Task: estimate the r²SCAN on HSE06 geometries result for the H interstitial complexed with O incorporated on the P sublattice in zinc blende InP (charge +1, spin 1/2, about C3v symmetry, nucleus: P with 4 In at 2.55 to 2.56 Å, 8.11 Å from the atom with the most spin, mean of 3 alike) (remark: this charge is never the stable one; the isotropic part lacks core polarization).
Answer: isotropic hfcc a(³¹P) 32.8 MHz and dipolar ³¹P hyperfine coupling T (A∥ = A<sub>iso</sub> + 2T) 4.98 MHz

Task: estimate the DD-PBE0 on HSE06 geometries result for the H interstitial complexed with a Ga vacancy defect in cubic GaP (charge 0, spin 1, about C3v symmetry, nucleus: P with 4 Ga at 2.36 to 2.37 Å, 3.9 Å from the atom with the most spin, mean of 3 alike) (remark: the isotropic part lacks core polarization).
Answer: isotropic hfcc a(³¹P) 8.66 MHz and dipolar ³¹P hyperfine coupling T (A∥ = A<sub>iso</sub> + 2T) 6.57 MHz